Simulation summary

compound & space group & functional & remark & energy of mixing from SnS2 and HfS2 in the Pbcn structure [meV/atom] \\
\hline
monoclinic Sn$_{3}$HfS$_{8}$ & P2 & WC & doubtful: it includes the strain energy of another functional's geometry & 3.899 \\